Computed values

[r2SCAN] A-site-ordered perovskite Cu3NaO12V4: spin polarisation at Fermi level = -100 %
[r2SCAN] B2Nb2Ni3 (Cmmm, no. 65): permittivity at 633 nm (ε1) = -0.67, permittivity at 633 nm (ε2) = 25
[r2SCAN+SOC] Fe10W2Y (Immm, no. 71): magnetic anisotropy constant = 0.54 MJ/m³, magnetic anisotropy energy = 0.059 meV per magnetic atom, magnetic anisotropy field = 0.88 T, magnetic hardness parameter = 0.54, bound on the energy product = 461 kJ/m³, spin magnetisation = 1.52 T
[r2SCAN] Y5SeS5 (C2/m): formation energy = -2.30 eV/atom